Calculated properties

1. PbZrO$_{4}$ in P2/c, temperature: 300: Boltzmann equation in r2SCAN mean lattice thermal conductivity at 300 K by the Boltzmann equation in r2SCAN 9.12 W/(m K), lattice thermal conductivity in its worst direction at 300 K by the Boltzmann equation in r2SCAN 7.20 W/(m K), ratio of the best direction's lattice thermal conductivity to the worst's at 300 K by the Boltzmann equation in r2SCAN 1.50, mean width of the phonons, as a share of their frequency, at 300 K by the Boltzmann equation in r2SCAN 1.73 %, share of the lattice thermal conductivity that is tunnelling between modes at 300 K by the Boltzmann equation in r2SCAN 3.92 %
2. Mg$_{2}$ZnS$_{3}$ in Cmc2$_{1}$, temperature: 300: Boltzmann equation in r2SCAN+rVV10 mean lattice thermal conductivity at 300 K by the Boltzmann equation in r2SCAN 13.89 W/(m K), lattice thermal conductivity in its worst direction at 300 K by the Boltzmann equation in r2SCAN 12.62 W/(m K), ratio of the best direction's lattice thermal conductivity to the worst's at 300 K by the Boltzmann equation in r2SCAN 1.23, mean width of the phonons, as a share of their frequency, at 300 K by the Boltzmann equation in r2SCAN 0.90 %, share of the lattice thermal conductivity that is tunnelling between modes at 300 K by the Boltzmann equation in r2SCAN 1.00 %
3. AgBi$_{4}$Te$_{7}$ in P-3m1: Boltzmann equation in r2SCAN+rVV10 (remark: without scattering by electrons; metallic, and in good metals electrons carry most of the heat; the lattice part leaves out scattering by electrons, so may be too high) mean lattice thermal conductivity at 300 K by the Boltzmann equation in r2SCAN 0.95 W/(m K)
4. ZnAlPSe in Pca21, temperature: 300: Boltzmann equation in r2SCAN+rVV10 mean lattice thermal conductivity at 300 K by the Boltzmann equation in r2SCAN 13.69 W/(m K), lattice thermal conductivity in its worst direction at 300 K by the Boltzmann equation in r2SCAN 12.01 W/(m K), ratio of the best direction's lattice thermal conductivity to the worst's at 300 K by the Boltzmann equation in r2SCAN 1.36, mean width of the phonons, as a share of their frequency, at 300 K by the Boltzmann equation in r2SCAN 0.80 %, share of the lattice thermal conductivity that is tunnelling between modes at 300 K by the Boltzmann equation in r2SCAN 1.00 %
5. ZrSnO$_{4}$ in P2/c, temperature: 300, grain: 20: Boltzmann equation in r2SCAN mean lattice thermal conductivity at 300 K by the Boltzmann equation in r2SCAN 12.77 W/(m K), lattice thermal conductivity in its worst direction at 300 K by the Boltzmann equation in r2SCAN 10.26 W/(m K), ratio of the best direction's lattice thermal conductivity to the worst's at 300 K by the Boltzmann equation in r2SCAN 1.41, mean width of the phonons, as a share of their frequency, at 300 K by the Boltzmann equation in r2SCAN 1.33 %, share of the lattice thermal conductivity that is tunnelling between modes at 300 K by the Boltzmann equation in r2SCAN 2.94 %, mean lattice thermal conductivity in r2SCAN at 300 K in grains of 20 nm 4.95 W/(m K)
6. ordered Cd$_{0.8}$Zn$_{0.2}$Se in I-4, temperature: 300: Boltzmann equation in r2SCAN mean lattice thermal conductivity at 300 K by the Boltzmann equation in r2SCAN 5.35 W/(m K), lattice thermal conductivity in its worst direction at 300 K by the Boltzmann equation in r2SCAN 4.63 W/(m K), ratio of the best direction's lattice thermal conductivity to the worst's at 300 K by the Boltzmann equation in r2SCAN 1.24, mean width of the phonons, as a share of their frequency, at 300 K by the Boltzmann equation in r2SCAN 2.40 %, share of the lattice thermal conductivity that is tunnelling between modes at 300 K by the Boltzmann equation in r2SCAN 2.45 %
7. La2SnSe in R-3m, temperature: 300: Boltzmann equation in r2SCAN (remark: without scattering by electrons; metallic, and in good metals electrons carry most of the heat; the lattice part leaves out scattering by electrons, so may be too high) mean lattice thermal conductivity at 300 K by the Boltzmann equation in r2SCAN 7.45 W/(m K), lattice thermal conductivity in r2SCAN at 300 K in the worst direction 7.26 W/(m K), ratio of the lattice thermal conductivity in r2SCAN at 300 K in the best direction to that in the worst 1.04
8. Mg$_{6}$Al$_{7}$ in R-3m, temperature: 300: Boltzmann equation in r2SCAN (remark: without scattering by electrons; metallic, and in good metals electrons carry most of the heat; the lattice part leaves out scattering by electrons, so may be too high) mean lattice thermal conductivity at 300 K by the Boltzmann equation in r2SCAN 2.66 W/(m K), lattice thermal conductivity in its worst direction at 300 K by the Boltzmann equation in r2SCAN 2.44 W/(m K), ratio of the best direction's lattice thermal conductivity to the worst's at 300 K by the Boltzmann equation in r2SCAN 1.13
9. AgCuZnSnTe4 in I-4, temperature: 300: Boltzmann equation in r2SCAN mean lattice thermal conductivity at 300 K by the Boltzmann equation in r2SCAN 3.47 W/(m K), lattice thermal conductivity in r2SCAN at 300 K in the worst direction 3.34 W/(m K), ratio of the lattice thermal conductivity in r2SCAN at 300 K in the best direction to that in the worst 1.06, mean width of the phonons, as a share of their frequency, in r2SCAN at 300 K 2.4 %, share of the lattice thermal conductivity that is tunnelling between modes at 300 K by the Boltzmann equation in r2SCAN 2.18 %
10. Cu2ZnSiTeSe3 in P1, temperature: 300, grain: 20: Boltzmann equation in r2SCAN mean lattice thermal conductivity at 300 K by the Boltzmann equation in r2SCAN 4.58 W/(m K), lattice thermal conductivity in its worst direction at 300 K by the Boltzmann equation in r2SCAN 4.37 W/(m K), ratio of the best direction's lattice thermal conductivity to the worst's at 300 K by the Boltzmann equation in r2SCAN 1.07, mean width of the phonons, as a share of their frequency, at 300 K by the Boltzmann equation in r2SCAN 2.34 %, share of the lattice thermal conductivity that is tunnelling between modes at 300 K by the Boltzmann equation in r2SCAN 2.33 %, mean lattice thermal conductivity in r2SCAN at 300 K in grains of 20 nm 1.18 W/(m K)
11. Zn$_{2}$GeS$_{4}$ in I-4, temperature: 300, grain: 20: Boltzmann equation in r2SCAN mean lattice thermal conductivity at 300 K by the Boltzmann equation in r2SCAN 11.06 W/(m K), lattice thermal conductivity in its worst direction at 300 K by the Boltzmann equation in r2SCAN 10.39 W/(m K), ratio of the best direction's lattice thermal conductivity to the worst's at 300 K by the Boltzmann equation in r2SCAN 1.10, mean width of the phonons, as a share of their frequency, at 300 K by the Boltzmann equation in r2SCAN 0.95 %, share of the lattice thermal conductivity that is tunnelling between modes at 300 K by the Boltzmann equation in r2SCAN 0.65 %, mean lattice thermal conductivity in r2SCAN at 300 K in grains of 20 nm 2.39 W/(m K)
12. CuIn$_{2}$AsTe$_{2}$ in Cm, temperature: 300, grain: 20: Boltzmann equation in r2SCAN+rVV10 mean lattice thermal conductivity at 300 K by the Boltzmann equation in r2SCAN 7.25 W/(m K), lattice thermal conductivity in its worst direction at 300 K by the Boltzmann equation in r2SCAN 6.65 W/(m K), ratio of the best direction's lattice thermal conductivity to the worst's at 300 K by the Boltzmann equation in r2SCAN 1.21, mean width of the phonons, as a share of their frequency, at 300 K by the Boltzmann equation in r2SCAN 1.73 %, share of the lattice thermal conductivity that is tunnelling between modes at 300 K by the Boltzmann equation in r2SCAN 0.95 %, mean lattice thermal conductivity in r2SCAN with dispersion forces at 300 K in grains of 20 nm 1.73 W/(m K)
13. MgCdZn$_{2}$Te$_{4}$ in I-4, temperature: 300: Boltzmann equation in r2SCAN mean lattice thermal conductivity at 300 K by the Boltzmann equation in r2SCAN 7.10 W/(m K), lattice thermal conductivity in its worst direction at 300 K by the Boltzmann equation in r2SCAN 6.86 W/(m K), ratio of the best direction's lattice thermal conductivity to the worst's at 300 K by the Boltzmann equation in r2SCAN 1.05, mean width of the phonons, as a share of their frequency, at 300 K by the Boltzmann equation in r2SCAN 1.10 %, share of the lattice thermal conductivity that is tunnelling between modes at 300 K by the Boltzmann equation in r2SCAN 1.00 %
14. CdBe4Te5 in I-4, temperature: 300: Boltzmann equation in r2SCAN+rVV10 mean lattice thermal conductivity at 300 K by the Boltzmann equation in r2SCAN 11.82 W/(m K), lattice thermal conductivity in r2SCAN with dispersion forces at 300 K in the worst direction 11.45 W/(m K), ratio of the lattice thermal conductivity in r2SCAN with dispersion forces at 300 K in the best direction to that in the worst 1.05, mean width of the phonons, as a share of their frequency, in r2SCAN with dispersion forces at 300 K 0.6 %, share of the lattice thermal conductivity that is tunnelling between modes at 300 K by the Boltzmann equation in r2SCAN 0.70 %
15. AgZn$_{2}$InTe$_{4}$ in I-4, temperature: 300: Boltzmann equation in r2SCAN mean lattice thermal conductivity at 300 K by the Boltzmann equation in r2SCAN 3.79 W/(m K), lattice thermal conductivity in its worst direction at 300 K by the Boltzmann equation in r2SCAN 3.73 W/(m K), ratio of the best direction's lattice thermal conductivity to the worst's at 300 K by the Boltzmann equation in r2SCAN 1.03, mean width of the phonons, as a share of their frequency, at 300 K by the Boltzmann equation in r2SCAN 1.64 %, share of the lattice thermal conductivity that is tunnelling between modes at 300 K by the Boltzmann equation in r2SCAN 2.28 %
16. ordered ZnTe$_{0.8}$Se$_{0.2}$ in I-4, temperature: 300: Boltzmann equation in r2SCAN mean lattice thermal conductivity at 300 K by the Boltzmann equation in r2SCAN 11.44 W/(m K), lattice thermal conductivity in r2SCAN at 300 K in the worst direction 11.2 W/(m K), ratio of the best direction's lattice thermal conductivity to the worst's at 300 K by the Boltzmann equation in r2SCAN 1.03, mean width of the phonons, as a share of their frequency, at 300 K by the Boltzmann equation in r2SCAN 0.88 %, share of the lattice thermal conductivity that is tunnelling between modes at 300 K by the Boltzmann equation in r2SCAN 1.11 %
17. wurtzite-derived beryllium silicon nitride, temperature: 300: Boltzmann equation in r2SCAN mean lattice thermal conductivity at 300 K by the Boltzmann equation in r2SCAN 144.44 W/(m K), lattice thermal conductivity in r2SCAN at 300 K in the worst direction 140.2 W/(m K), ratio of the best direction's lattice thermal conductivity to the worst's at 300 K by the Boltzmann equation in r2SCAN 1.06, mean width of the phonons, as a share of their frequency, at 300 K by the Boltzmann equation in r2SCAN 0.16 %, share of the lattice thermal conductivity that is tunnelling between modes at 300 K by the Boltzmann equation in r2SCAN 0.18 %
18. Al$_{2}$GeS in I-42d, temperature: 300, grain: 20: Boltzmann equation in r2SCAN+rVV10 mean lattice thermal conductivity at 300 K by the Boltzmann equation in r2SCAN 17.63 W/(m K), lattice thermal conductivity in its worst direction at 300 K by the Boltzmann equation in r2SCAN 17.45 W/(m K), ratio of the best direction's lattice thermal conductivity to the worst's at 300 K by the Boltzmann equation in r2SCAN 1.03, mean width of the phonons, as a share of their frequency, at 300 K by the Boltzmann equation in r2SCAN 0.70 %, share of the lattice thermal conductivity that is tunnelling between modes at 300 K by the Boltzmann equation in r2SCAN 1.15 %, mean lattice thermal conductivity in grains of 20 nm at 300 K by the Boltzmann equation in r2SCAN 3.73 W/(m K)
19. GaSiO$_{3}$ in P-31m, temperature: 300, grain: 50: Boltzmann equation in r2SCAN mean lattice thermal conductivity at 300 K by the Boltzmann equation in r2SCAN 42.87 W/(m K), lattice thermal conductivity in its worst direction at 300 K by the Boltzmann equation in r2SCAN 29.66 W/(m K), ratio of the best direction's lattice thermal conductivity to the worst's at 300 K by the Boltzmann equation in r2SCAN 1.67, mean width of the phonons, as a share of their frequency, at 300 K by the Boltzmann equation in r2SCAN 0.72 %, share of the lattice thermal conductivity that is tunnelling between modes at 300 K by the Boltzmann equation in r2SCAN 1.02 %, mean lattice thermal conductivity in grains of 50 nm at 300 K by the Boltzmann equation in r2SCAN 10.38 W/(m K)
20. chalcopyrite zinc tin diarsenide in I-42d, temperature: 300: Boltzmann equation in r2SCAN mean lattice thermal conductivity at 300 K by the Boltzmann equation in r2SCAN 17.33 W/(m K), lattice thermal conductivity in its worst direction at 300 K by the Boltzmann equation in r2SCAN 16.96 W/(m K), ratio of the best direction's lattice thermal conductivity to the worst's at 300 K by the Boltzmann equation in r2SCAN 1.06, mean width of the phonons, as a share of their frequency, at 300 K by the Boltzmann equation in r2SCAN 1.10 %, share of the lattice thermal conductivity that is tunnelling between modes at 300 K by the Boltzmann equation in r2SCAN 1.30 %; vs experiment: thermal conductivity = 15 W/(m K) (chalcopyrite, 300 K)
21. HfZr$_{2}$N$_{4}$ in Pnma, temperature: 300: Boltzmann equation in r2SCAN mean lattice thermal conductivity at 300 K by the Boltzmann equation in r2SCAN 5.08 W/(m K), lattice thermal conductivity in its worst direction at 300 K by the Boltzmann equation in r2SCAN 2.55 W/(m K), ratio of the best direction's lattice thermal conductivity to the worst's at 300 K by the Boltzmann equation in r2SCAN 3.71, mean width of the phonons, as a share of their frequency, in r2SCAN at 300 K 2.8 %, share of the lattice thermal conductivity that is tunnelling between modes in r2SCAN at 300 K 11.5 %
22. Sc$_{2}$O$_{3}$ (scandium sesquioxide) in R-3c, temperature: 300: Boltzmann equation in r2SCAN mean lattice thermal conductivity at 300 K by the Boltzmann equation in r2SCAN 15.78 W/(m K), lattice thermal conductivity in r2SCAN at 300 K in the worst direction 15.71 W/(m K), ratio of the best direction's lattice thermal conductivity to the worst's at 300 K by the Boltzmann equation in r2SCAN 1.01, mean width of the phonons, as a share of their frequency, at 300 K by the Boltzmann equation in r2SCAN 1.38 %, share of the lattice thermal conductivity that is tunnelling between modes at 300 K by the Boltzmann equation in r2SCAN 2.99 %; vs experiment: Sc2O3 (bixbyite, Ia-3): thermal conductivity = 17 W/(m K) (298 K)
23. Ga$_{4}$SnSb$_{2}$Te in I-4, temperature: 300, grain: 20: Boltzmann equation in r2SCAN+rVV10 mean lattice thermal conductivity at 300 K by the Boltzmann equation in r2SCAN 13.12 W/(m K), lattice thermal conductivity in its worst direction at 300 K by the Boltzmann equation in r2SCAN 12.71 W/(m K), ratio of the best direction's lattice thermal conductivity to the worst's at 300 K by the Boltzmann equation in r2SCAN 1.05, mean width of the phonons, as a share of their frequency, at 300 K by the Boltzmann equation in r2SCAN 0.80 %, share of the lattice thermal conductivity that is tunnelling between modes at 300 K by the Boltzmann equation in r2SCAN 1.00 %, mean lattice thermal conductivity in r2SCAN with dispersion forces at 300 K in grains of 20 nm 2.74 W/(m K)
24. KMg$_{2}$Al$_{3}$Si$_{2}$O$_{10}$F$_{2}$ in C2, temperature: 300, grain: 20: Boltzmann equation in r2SCAN mean lattice thermal conductivity at 300 K by the Boltzmann equation in r2SCAN 5.54 W/(m K), lattice thermal conductivity in its worst direction at 300 K by the Boltzmann equation in r2SCAN 1.15 W/(m K), ratio of the best direction's lattice thermal conductivity to the worst's at 300 K by the Boltzmann equation in r2SCAN 6.88, mean width of the phonons, as a share of their frequency, at 300 K by the Boltzmann equation in r2SCAN 1.50 %, share of the lattice thermal conductivity that is tunnelling between modes at 300 K by the Boltzmann equation in r2SCAN 8.11 %, mean lattice thermal conductivity in r2SCAN at 300 K in grains of 20 nm 2.95 W/(m K)
25. Y$_{2}$Te$_{5}$ in Cmcm: Boltzmann equation in r2SCAN+D4 (remark: without scattering by electrons; metallic, and in good metals electrons carry most of the heat; the lattice part leaves out scattering by electrons, so may be too high) mean lattice thermal conductivity at 300 K by the Boltzmann equation in r2SCAN 2.69 W/(m K), lattice thermal conductivity in its worst direction at 300 K by the Boltzmann equation in r2SCAN 0.56 W/(m K), ratio of the lattice thermal conductivity in r2SCAN with dispersion forces at 300 K in the best direction to that in the worst 6.69
26. Al$_{2}$Si$_{2}$O$_{7}$ in C2/c, temperature: 300, grain: 1: Boltzmann equation in r2SCAN+rVV10 mean lattice thermal conductivity at 300 K by the Boltzmann equation in r2SCAN 21.05 W/(m K), lattice thermal conductivity in its worst direction at 300 K by the Boltzmann equation in r2SCAN 19.23 W/(m K), ratio of the best direction's lattice thermal conductivity to the worst's at 300 K by the Boltzmann equation in r2SCAN 1.20, mean width of the phonons, as a share of their frequency, at 300 K by the Boltzmann equation in r2SCAN 0.75 %, share of the lattice thermal conductivity that is tunnelling between modes at 300 K by the Boltzmann equation in r2SCAN 2.60 %, mean lattice thermal conductivity in grains of 1 nm at 300 K by the Boltzmann equation in r2SCAN 1.82 W/(m K)
27. YScSe$_{3}$ in Pnma, temperature: 300: Boltzmann equation in r2SCAN+rVV10 mean lattice thermal conductivity at 300 K by the Boltzmann equation in r2SCAN 1.85 W/(m K), lattice thermal conductivity in its worst direction at 300 K by the Boltzmann equation in r2SCAN 1.72 W/(m K), ratio of the best direction's lattice thermal conductivity to the worst's at 300 K by the Boltzmann equation in r2SCAN 1.23, mean width of the phonons, as a share of their frequency, at 300 K by the Boltzmann equation in r2SCAN 2.10 %, share of the lattice thermal conductivity that is tunnelling between modes at 300 K by the Boltzmann equation in r2SCAN 15.39 %
28. ZnAlSbTe in Pmn21, temperature: 300: Boltzmann equation in r2SCAN+rVV10 mean lattice thermal conductivity at 300 K by the Boltzmann equation in r2SCAN 15.05 W/(m K), lattice thermal conductivity in its worst direction at 300 K by the Boltzmann equation in r2SCAN 14.73 W/(m K), ratio of the best direction's lattice thermal conductivity to the worst's at 300 K by the Boltzmann equation in r2SCAN 1.06, mean width of the phonons, as a share of their frequency, at 300 K by the Boltzmann equation in r2SCAN 0.70 %, share of the lattice thermal conductivity that is tunnelling between modes at 300 K by the Boltzmann equation in r2SCAN 0.29 %
29. CuZn$_{2}$AlS$_{4}$ in I-4, temperature: 300: Boltzmann equation in r2SCAN mean lattice thermal conductivity at 300 K by the Boltzmann equation in r2SCAN 12.10 W/(m K), lattice thermal conductivity in r2SCAN at 300 K in the worst direction 12.08 W/(m K), ratio of the lattice thermal conductivity in r2SCAN at 300 K in the best direction to that in the worst 1, mean width of the phonons, as a share of their frequency, in r2SCAN at 300 K 2.1 %, share of the lattice thermal conductivity that is tunnelling between modes at 300 K by the Boltzmann equation in r2SCAN 1.00 %
30. Sc$_{3}$InS$_{6}$ in I4$_{1}$/amd, temperature: 300: Boltzmann equation in r2SCAN mean lattice thermal conductivity at 300 K by the Boltzmann equation in r2SCAN 6.26 W/(m K), lattice thermal conductivity in its worst direction at 300 K by the Boltzmann equation in r2SCAN 5.87 W/(m K), ratio of the best direction's lattice thermal conductivity to the worst's at 300 K by the Boltzmann equation in r2SCAN 1.10, mean width of the phonons, as a share of their frequency, at 300 K by the Boltzmann equation in r2SCAN 1.13 %, share of the lattice thermal conductivity that is tunnelling between modes at 300 K by the Boltzmann equation in r2SCAN 5.46 %
31. Ag$_{2}$MgSiSe$_{4}$ in Pc, temperature: 300: Boltzmann equation in r2SCAN mean lattice thermal conductivity at 300 K by the Boltzmann equation in r2SCAN 0.43 W/(m K), lattice thermal conductivity in its worst direction at 300 K by the Boltzmann equation in r2SCAN 0.40 W/(m K), ratio of the best direction's lattice thermal conductivity to the worst's at 300 K by the Boltzmann equation in r2SCAN 1.15, mean width of the phonons, as a share of their frequency, at 300 K by the Boltzmann equation in r2SCAN 6.52 %, share of the lattice thermal conductivity that is tunnelling between modes at 300 K by the Boltzmann equation in r2SCAN 35.80 %
32. CuBe$_{2}$GaTe$_{4}$ in I-4, temperature: 300: Boltzmann equation in r2SCAN mean lattice thermal conductivity at 300 K by the Boltzmann equation in r2SCAN 17.83 W/(m K), lattice thermal conductivity in r2SCAN at 300 K in the worst direction 16.74 W/(m K), ratio of the lattice thermal conductivity in r2SCAN at 300 K in the best direction to that in the worst 1.1, mean width of the phonons, as a share of their frequency, in r2SCAN at 300 K 0.7 %, share of the lattice thermal conductivity that is tunnelling between modes at 300 K by the Boltzmann equation in r2SCAN 0.30 %